Computed values

PBEsol predicts that YPtAg2 in I4/mmm has a D(E) averaged from about 0.4 eV below to about 0.4 eV above E_F of 0.292 states/eV per atom.

SG4 gives V_Ba^{0} (site 3 of 3) in KBa3Nb4O12 in P4/mmm (40-atom simulation cell) a D(E) averaged from about 0.4 eV below to about 0.4 eV above E_F of 0.189 states/eV per atom.

LDA gives Mg2Ge in P31m a D(E) averaged from about 0.4 eV below to about 0.4 eV above E_F of 0.241 states/eV per atom.

HSEsol predicts that Ga_Co^{0} (next to 3 Ga and 6 Zr) in Zr3Co2Ga4 in P-6 (27-atom simulation cell) has a D(E) averaged from about 0.4 eV below to about 0.4 eV above E_F of 0.283 states/eV per atom.

mBEEF gives Bi substituting for Ta in 2H-TaS2 in P63/mmc (12.5% Bi) (remark: doubtful: the cells may differ in a second way, such as a distortion that only some of them made, so their differences needn't come from the stated change) a D(E) averaged from about 0.4 eV below to about 0.4 eV above E_F of 0.459 states/eV per atom.

r2SCAN gives Ga substituting for Al (site 3 of 3) in MnCo3Al2 in P-3m1 (1 in 12) (remark: doubtful) a D(E) averaged from about 0.4 eV below to about 0.4 eV above E_F of 0.514 states/eV per atom, a near-E_F spin polarization of 32.65 %, a net magnetic moment of the simulation cell (spin only) of 27.13 μB and a largest local magnetic moment (spin contribution) of 3.201 μB.

BEEF-vdW predicts that Cu_Rh in MgZrRh in Pnma (sublattice concentration 1/8) has a D(E) averaged from about 0.4 eV below to about 0.4 eV above E_F of 0.638 states/eV per atom.

v2-sregTM predicts that Ti_V (site 3 of 3) in Hf2Ta2V3C7 in R3m (16.7% Ti doping) has a D(E) averaged from about 0.4 eV below to about 0.4 eV above E_F of 0.350 states/eV per atom.

optPBE-vdW predicts that LaYScGa2 in F222 has a D(E) averaged from about 0.4 eV below to about 0.4 eV above E_F of 1.074 states/eV per atom.

r2SCAN predicts that C_B in BaAg2BSe4 in I-42m (sublattice concentration 1/4) has a D(E) averaged from about 0.4 eV below to about 0.4 eV above E_F of 0.309 states/eV per atom.

rMS-RPBEl gives CaRh3O4 in Pm-3n a D(E) averaged from about 0.4 eV below to about 0.4 eV above E_F of 0.844 states/eV per atom.

BEEF-vdW gives V_S^{0} (next to 3 W) in TaWS2Se2 in R3m (24-atom simulation cell) a D(E) averaged from about 0.4 eV below to about 0.4 eV above E_F of 0.406 states/eV per atom.

PBEsol gives CuCd6InO8 in P-42m (remark: doubtful: it relaxed to a cell whose proportions differ from the given one's by over 8%) a D(E) averaged from about 0.4 eV below to about 0.4 eV above E_F of 0.349 states/eV per atom, a near-E_F spin polarization of -25.40 % and a largest local magnetic moment (spin contribution) of 0.225 μB.

HSE06+D3(BJ) gives Se_Mo^{0} (site 3 of 3) in Mo3ReS4Se4 in Pmm2 (24-atom simulation cell) a D(E) averaged from about 0.4 eV below to about 0.4 eV above E_F of 0.255 states/eV per atom.

vdW-DF3-opt1 gives C_i^{0} in Zr3Ta4C7 in P1 (42-atom simulation cell) a D(E) averaged from about 0.4 eV below to about 0.4 eV above E_F of 0.286 states/eV per atom.

LDA predicts that As_i^{0} in Zr7As4 in P-1 (44-atom simulation cell) has a D(E) averaged from about 0.4 eV below to about 0.4 eV above E_F of 0.643 states/eV per atom.

PBEsol gives MgHf2Zr2N5 in Cm a D(E) averaged from about 0.4 eV below to about 0.4 eV above E_F of 0.213 states/eV per atom and a MgHf4N5–MgZr4N5 mixing energy (I4/m endmembers as reference) of -1.375 meV per atom.

r2SCAN-L predicts that La_Sr in SrSb2 in P2_1/m (sublattice concentration 1/8) has a D(E) averaged from about 0.4 eV below to about 0.4 eV above E_F of 0.324 states/eV per atom.

rev-vdW-DF2 gives Sc2NbPt9 in P4/mmm a D(E) averaged from about 0.4 eV below to about 0.4 eV above E_F of 0.409 states/eV per atom.

PBEsol gives V_Pt^{0} in La2YPt2 in P4/mbm (30-atom simulation cell) a D(E) averaged from about 0.4 eV below to about 0.4 eV above E_F of 0.988 states/eV per atom.

PBEsol predicts that LaIrO4 in P2_1/c has a D(E) averaged from about 0.4 eV below to about 0.4 eV above E_F of 0.646 states/eV per atom.

r2SCAN predicts that V_Pd^{0} in TiPdNiSn in F-43m (32-atom simulation cell) has a D(E) averaged from about 0.4 eV below to about 0.4 eV above E_F of 0.610 states/eV per atom.

r2SCAN+D3(BJ)-ATM predicts that Cl_O (next to 1 Mg and 3 Mo) in MgMo2O5 in Cmcm (sublattice concentration 1/30) (remark: doubtful: the cells may differ in a second way, such as a distortion that only some of them made, so their differences needn't come from the stated change) has a D(E) averaged from about 0.4 eV below to about 0.4 eV above E_F of 0.313 states/eV per atom.

PBEsol predicts that NbO in Pm-3m has a D(E) averaged from about 0.4 eV below to about 0.4 eV above E_F of 0.403 states/eV per atom.